Calculated properties

r2SCAN+rVV10 gives a surface Ti atom (bonded to 5 O; 1.7 Å below the surface's top heavy atom; one of 9 alike) of anatase TiO2(001) hydroxylated to 4.7 terminal OH groups/nm² (remark: the real surface's full reconstruction is left out) a minimum Ti–O bond length of 1.82 Å and a distance from Ti to its farthest bonded O neighbor of 1.93 Å.